## Mo in Im-3m, (123)[11-1] shear loading, all other σij = 0
DFT (r2SCAN) results
interatomic distance of the Mo-Mo neighbours stretched most by the load at 0% strain in shear: 2.729 angstrom
interatomic distance of the Mo-Mo neighbours stretched most by the load at 1.4% strain in shear: 2.746 angstrom
interatomic distance of the Mo-Mo neighbours stretched most by the load at 3.5% strain in shear: 2.772 angstrom
interatomic distance of the Mo-Mo neighbours stretched most by the load at 7% strain in shear: 2.822 angstrom
interatomic distance of the Mo-Mo neighbours stretched most by the load at 10.5% strain in shear: 2.878 angstrom
interatomic distance of the Mo-Mo neighbours stretched most by the load at 14% strain in shear: 2.935 angstrom